DFT results

Zr silicate Zr-O scission by HF with H3O⁺ (aqueous, cluster model Zr(OSiH3)2(OH)-OSiH3), reactants plus 3 explicit H2O, preformed etchant complex conc. 1 M, incoming group attaches to the metal first / LC-ωPBE-D3(BJ)/SMD//B3LYP-D4 (remark: this method missed its lab check; includes the metal's uptake of water; the metal may hold too few waters; forms with a further bridge, which can be much lower, were left out) / Gibbs energy ΔG of the Zr–O bond-breaking transition state TS3 at 25 °C referenced to infinitely separated reactants: -58.2 kJ mol⁻¹ / G_rel of the product complex (25 °C, reference: infinitely separated reactants): -69.2 kJ mol⁻¹
Si–O scission in Si(OH)3-OH by H3PO4(aq), associative pathway, 4 additional explicit waters, etchant concentration 1 mol/L / ωB97M-V/C-PCM//B3LYP-D4 (remark: this method missed its lab check) / Gibbs energy ΔG of the Si–O bond-breaking transition state TS3 at 25 °C referenced to infinitely separated reactants: 42.0 kJ mol⁻¹ / G_rel of the product complex (25 °C, reference: infinitely separated reactants): 9.8 kJ mol⁻¹
Si(OSiH3)(OH)2-OH + 2 HF reaction (aqueous, Si-O cleavage, SiO2 cluster model), associative mechanism, 3 additional explicit waters, preformed etchant complex at 1 mol/L / LC-ωPBE-D3(BJ)/SMD//B3LYP-D4 (remark: this method missed its lab check) / Gibbs free energy of TS3 (Si-O bond cleavage and H transfer) relative to the separated reactants at 25 °C: 38.4 kJ mol⁻¹ / G_rel of the product complex (25 °C, reference: infinitely separated reactants): 0.8 kJ mol⁻¹
breaking of the Si-Ge bond in a cluster model of SiGe, Si(GeH3)(OH)2-GeH3, on reaction with HF in the aqueous phase, associative pathway, 2 additional explicit waters, etchant concentration 1 mol/L / ωB97M-V/SMD//B3LYP-D4 (remark: this method missed its lab check; in ωB97M-V/SMD it lies below a neighboring minimum, so is no barrier from that side) / free energy at 25 °C of the third activated complex (2 hydrogen transfers) with the separated reactants taken as zero: 49.2 kJ mol⁻¹
HF2⁻ attack on a Si(OH)2F-OSiH3 cluster representing SiO2 with Si–O bond rupture in aqueous medium, associative pathway, 2 additional explicit waters, etchant concentration 1 mol/L / ωB97M-V/SMD//B3LYP-D4 (remark: this method missed its lab check; no saddle was found, so a constrained structure stands in for it) / Gibbs energy ΔG of the Si–O bond-breaking transition state TS3 at 25 °C referenced to infinitely separated reactants: 28.8 kJ mol⁻¹
the aqueous cleavage of the Si-O bond of Si(NH2)(OH)2-OSiH3 (a cluster model of silicon oxynitride) by OH⁻ with N(CH3)4⁺, 3 further explicit waters, etchant at 1 mol/L, its parts already together, associative path / ωB97M-V/SMD//B3LYP-D4 (remark: this method missed its lab check; in ωB97M-V/SMD it lies below a neighboring minimum, so is no barrier from that side) / ΔG(TS3, H transfer) vs. separated reactants at 25 °C: -8.4 kJ mol⁻¹
aqueous reaction in which a water molecule, assisted by NH3, cleaves the Si-H bond of SiH3-H, associative pathway, 3 additional explicit waters, etchant concentration 1 mol/L / LC-ωPBE-D3(BJ)/SMD//B3LYP-D4 (remark: this method missed its lab check; in ωB97M-V/SMD it lies below a neighboring minimum, so is no barrier from that side) / ΔG(TS3, H transfer) vs. separated reactants at 25 °C: 79.2 kJ mol⁻¹
the aqueous cleavage of the Si-O bond of Si(OH)3-OSn(OH)3 (a cluster model of a silicate of Sn) by water (helped by H3PO4), 3 further explicit waters, etchant at 1 mol/L, associative path / PBE0-D3(BJ)/SMD//B3LYP-D4 (remark: this method missed its lab check; in ωB97M-V/SMD it lies below a neighboring minimum, so is no barrier from that side; includes the metal's uptake of water; the metal may hold too few waters; forms with a further bridge, which can be much lower, were left out) / ΔG(TS3, H transfer) vs. separated reactants at 25 °C: 4.7 kJ mol⁻¹
Si–O bond cleavage in SiF3-OSiH3 (a cluster model of SiO2) by F⁻ in aqueous solution, associative pathway, 4 additional explicit waters, etchant concentration 1 mol/L / ωB97M-V/C-PCM//B3LYP-D4 (remark: this method missed its lab check; in ωB97M-V/SMD it lies below a neighboring minimum, so is no barrier from that side) / free energy at 25 °C of the third activated complex (2 hydrogen transfers) with the separated reactants taken as zero: 0.8 kJ mol⁻¹ / G(TS4) − G(separated reactants) for H transfer at 25 °C: -7.5 kJ mol⁻¹
Si(NHSiH3)(NH2)2-NH2 + 2 HF reaction in water (Si–N cleavage, silicon nitride cluster model), associative mechanism, 3 additional explicit waters, preformed etchant complex at 1 mol/L / ωB97M-V/SMD//B3LYP-D4 (remark: this method missed its lab check) / G(TS3) − ΣG(isolated reactants) for Si–O bond making with H transfer at 25 °C: -38.9 kJ mol⁻¹ / Gibbs free energy change from the separated reactants to the fourth intermediate (an adduct) at 25 °C: -64.8 kJ mol⁻¹ / Gibbs free energy of the fifth intermediate (adduct) relative to the separated reactants at 25 °C: -57.2 kJ mol⁻¹ / G(TS4) − G(separated reactants) for H transfer at 25 °C: -46.9 kJ mol⁻¹ / Gibbs free energy change ΔG from the free reactants to the 6th intermediate (adduct) at 25 °C: -119.4 kJ mol⁻¹ / ΔG of TS5 (Si–N cleavage) vs. separated reactants at 25 °C: -85.8 kJ mol⁻¹
breaking of the germanium-germanium bond in Ge(GeH3)(OH)2-GeH3 (a molecular model of germanium) by the HF2⁻ ion in water, associative pathway, 6 additional explicit waters, etchant concentration 1 mol/L / PBE0-D3(BJ)/SMD//B3LYP-D4 (remark: this method missed its lab check; in ωB97M-V/SMD it lies below a neighboring minimum, so is no barrier from that side) / ΔG(TS3, H transfer) vs. separated reactants at 25 °C: 106.2 kJ mol⁻¹
reaction of H2O2 with ZrF3–OZr(OH)3 (model compound for ZrO2) in water that cleaves the Zr–O linkage but not the reagent's O–O bond, 1 M etchant, 3 more waters treated explicitly, bond from the metal to the incoming group forms first / PBE0-D3(BJ)/SMD//B3LYP-D4 (remark: this method missed its lab check; in ωB97M-V/SMD it lies below a neighboring minimum, so is no barrier from that side; includes the metal's uptake of water; the metal may hold too few waters; forms with a further bridge, which can be much lower, were left out) / ΔG(TS3, H transfer) vs. separated reactants at 25 °C: -85.1 kJ mol⁻¹
the aqueous cleavage of the W-O bond of WO2(OH)-OWO2OH (a cluster model of WO3) by HF2⁻ with NH4⁺, 3 further explicit waters, etchant at 1 mol/L, its parts already together, a path on which the metal first binds the new group / ωB97M-V/C-PCM//B3LYP-D4 (remark: this method missed its lab check; the vibrations don't confirm a saddle; includes the metal's uptake of water; the metal may hold too few waters; forms with a further bridge, which can be much lower, were left out) / Gibbs energy ΔG of the W–O bond-breaking transition state TS3 at 25 °C referenced to infinitely separated reactants: -92.8 kJ mol⁻¹